Calculations on a Si atom (bonded to 3 O at 1.61 to 1.67 Å and 1 Si at 2.47 Å; 1.3 Å from the defect's centre; 5.0 Å into the amorphous SiO2 from the interface) at an O vacancy (charge 0; 4.9 Å into the amorphous SiO2 from the interface) in a stack of monoclinic-phase (001) HfO2 on top of a-SiO2 with HSE06 ΔSCF (remark: atoms' shifts narrowly missed their lab check; one small model of the interface; the frozen core made Si's shifts 12% too large in test molecules) yield a ΔE_B(Si 2p) referenced to the average line position inside the a-SiO2 layer without the defect of -0.79 eV.